Cd substituting for Li (Cd_Li) in lithium lanthanum iron oxide (LiLa2FeO6) (space group No. 148) (site fraction 1/4) was studied in GGA-PBEsol (remark: not the ground state), where its total spin magnetic moment of the cell equals 11 μB and its largest on-site spin moment equals 2.118 μB.
The (10-10) surface of Sc-Ir-Cu-Al compound Sc4IrCu2Al (space group No. 166) (thickness t = 5.3 Å) was studied in r2SCAN meta-GGA, where its average nearest-neighbour interatomic distance equals 2.636 Å, its vertical distance between the film's topmost and bottommost nuclei equals 4.403 Å and its shortest interatomic distance d_min equals 2.519 Å.
Within r2SCAN meta-GGA, a neutral In-on-Ni antisite defect (In_Ni) in In-Ni-Sn compound InNiSn (space group No. 216) (24-atom supercell) is found to have a D(E) averaged from about 0.4 eV below to about 0.4 eV above E_F of 0.331 states/eV per atom.
magnesium mercury telluride (MgHg2Te3) (space group No. 44) was studied in r2SCAN meta-GGA, where its atomic volume equals 34.9 Å^3/atom.
Within GGA-PBEsol, a film, in (110) orientation, of Pt-Ag compound PtAg (slab thickness ca. 8 Å, Miller indices {100} in the underlying cubic lattice, Au substitution at the outermost Ag positions) is found to have a D(E) averaged from about 0.2 eV below to about 0.2 eV above E_F of 0.777 states/eV per atom.
A neutral Si-on-Ge antisite defect (Si_Ge) in Ti3TaGe2Si6 (space group No. 21) (24-atom supercell) was studied in HSE06 hybrid DFT, where its D(E) averaged from about 0.4 eV below to about 0.4 eV above E_F equals 0.212 states/eV per atom.
Within rev-vdW-DF2, the Au-Cu compound Au5Cu3 (space group No. 65) is found to have a D(E) averaged from about 0.4 eV below to about 0.4 eV above E_F of 0.303 states/eV per atom.
Within WC, Cl substituting for S (Cl_S) in Na3VO3S (space group No. 161) (site fraction 1/4) (remark: doubtful: it includes the strain energy of another functional's geometry) is found to have a substitution energy E_sub of 0.28 eV.